DFT results

| Formula | Theory | Oxygen coverage θO [ML] |
|---|---|---|
| O on W(110) exposed to 3 L O2 at 300 K | kinetic Monte Carlo on BEEF-vdW (VASP) | 0.53 |
| O on Ti(0001) exposed to 10 L O2 at 450 K | kinetic Monte Carlo on PET-MAD (a learned potential) | 0.66 |
| oxygen on a monolayer of Pt on Ir(111), after 1000 L of O2 at 400 K | kinetic Monte Carlo on r²SCAN (VASP) | 0.00 |
| oxygen on Ru(0001), after 13 L of O2 at 600 K | kinetic Monte Carlo on r²SCAN (our DFT code, runs: 64) | 0.31 |
| oxygen on a monolayer of Pt on Ru(0001), after 1 L of O2 at 450 K | kinetic Monte Carlo on PET-MAD (a learned potential) | 0.27 |
| oxygen on Co(0001), after 30 L of O2 at 400 K | kinetic Monte Carlo on BEEF-vdW (VASP) | 0.33 |
| O* on Pd_ML/Au(111) after O2 exposure (1000 L, T = 350 K) | kinetic Monte Carlo on the mean of r²SCAN and BEEF-vdW | 0.25 |
| O on Rh(111) exposed to 100 L O2 at 300 K | kinetic Monte Carlo on the mean of r²SCAN and BEEF-vdW | 0.46 |
| O on Pt(111) exposed to 3 L O2 at 350 K | kinetic Monte Carlo on PET-MAD (a learned potential) | 0.41 |
| O* on Rh_ML/Ir(111) after O2 exposure (30 L, T = 200 K) | kinetic Monte Carlo on the mean of r²SCAN and BEEF-vdW | 0.48 |
| O on Re(0001) exposed to 1000 L O2 at 350 K | kinetic Monte Carlo on BEEF-vdW (VASP) | 0.77 |
| O on Zr(0001) exposed to 1 L O2 at 600 K | kinetic Monte Carlo on the mean of r²SCAN and BEEF-vdW | 0.083 |
| O on V(110) exposed to 1000 L O2 at 250 K | kinetic Monte Carlo on PET-MAD (a learned potential) | 0.93 |
| O on Nb(110) exposed to 300 L O2 at 600 K | kinetic Monte Carlo on PET-MAD (a learned potential) | 0.96 |
| O on Ir(111) exposed to 1000 L O2 at 350 K | kinetic Monte Carlo on r²SCAN (our DFT code) | 0.56 |
| O on Pd(111) exposed to 1 L O2 at 700 K | kinetic Monte Carlo on PET-MAD (a learned potential) | 0.23 |
| O* on Pd_ML/Pt(111) after O2 exposure (300 L, T = 600 K) | kinetic Monte Carlo on PET-MAD (a learned potential) | 0.56 |
| O* on Mo_ML/W(110) after O2 exposure (3 L, T = 300 K) | kinetic Monte Carlo on the mean of r²SCAN and BEEF-vdW | 0.35 |
| O* on Ru_ML/Re(0001) after O2 exposure (30 L, T = 400 K) | kinetic Monte Carlo on PET-MAD (a learned potential) | 0.85 |
| O on Mo(110) exposed to 30 L O2 at 300 K | kinetic Monte Carlo on PET-MAD (a learned potential) | 0.76 |
| O on Al(111) exposed to 10 L O2 at 450 K | kinetic Monte Carlo on BEEF-vdW (Quantum ESPRESSO) | 0.84 |